Simulation summary

r2SCAN+rVV10 gives AgSbSe3Sr (P2_1/m, #11) a me* of 0.28 mₑ. r2SCAN+rVV10 predicts that Li2In2SiSe6 (Cc) has a me* of 0.35 mₑ. DFT-r2SCAN predicts that K2TeO4 (Fddd) has a me* of 0.67 mₑ. r2SCAN+U predicts that Mn3Nb6O11 (P-3m1, #164) has a me* of 1.60 mₑ. r2SCAN+rVV10 predicts that As4Cs2Mg3Si (C222, #21) has a me* of 0.51 mₑ. DFT-r2SCAN predicts that LaVO4 (P4/nbm) has a me* of 1.40 mₑ. r2SCAN+rVV10 predicts that C12H11ClN4O4 (P-1, #2) has a me* of 5.00 mₑ. r2SCAN+rVV10 gives Dy2Rb3S6Sm (C2/m, #12) a me* of 0.54 mₑ. DFT-r2SCAN gives K4TlY3O8 (R-3m) a me* of 0.42 mₑ. r2SCAN+U+rVV10 predicts that Na2PbVCl6 (R3) has a me* of 1.20 mₑ. r2SCAN+U predicts that Cr2F7Rb (P2/m, #10) has a me* of 1.80 mₑ. DFT-r2SCAN predicts that O2RbTb (R-3m, #166) has a me* of 0.59 mₑ. r2SCAN+rVV10 predicts that Rb2La2PaSe6 (C2/m) has a me* of 3.90 mₑ. r2SCAN+rVV10 gives C6H16FeN2O6P2 (P-1) a me* of 43.00 mₑ. r2SCAN+rVV10 gives KLi2VS4 (Ama2) a me* of 3.10 mₑ. DFT-r2SCAN predicts that BiIO2Yb (P2_1/m, #11) has a me* of 1.20 mₑ.